Crystal & Space group & System & Functional & Remark & Result \\
\hline
ordered Hf$_{0.5}$Zr$_{0.5}$Ti$_4$Mn & #2 & - & DFT (r2SCAN) & - & ρ$_{calc}$ 6.312 g cm⁻³; mean NN distance 2.550 angstrom; lattice parameter along the a axis 5.302 angstrom; b-axis lattice constant 5.485 angstrom; unit-cell edge length c 7.116 angstrom; average bond length from Zr to its 14 closest atoms 3.015 angstrom \\
Zr3C2 & P-3m1 & - & DFT (r2SCAN) & - & ρ$_{calc}$ 6.285 g cm⁻³; mean NN distance 2.285 angstrom; lattice parameter along the a axis 3.349 angstrom; unit-cell edge length c 8.099 angstrom; mean first-shell distance ⟨R⟩ for the Zr site 2.326 angstrom \\
Ba$_2$V$_2$Se$_2$OF$_2$ & #139 & -0.75% uniaxial strain along [100] & DFT (r2SCAN) & not the ground state & ρ$_{calc}$ 5.613 g cm⁻³; mean NN distance 2.489 angstrom; minimum distance from F to its nearest neighbors 2.633 angstrom \\
HfTiNbZn & #99 & - & DFT (PBEsol) & - & ρ$_{calc}$ 9.276 g cm⁻³; mean NN distance 2.790 angstrom; lattice parameter along the a axis 3.309 angstrom; unit-cell edge length c 6.290 angstrom; mean distance between the zinc site and the 14 closest atoms 3.008 angstrom \\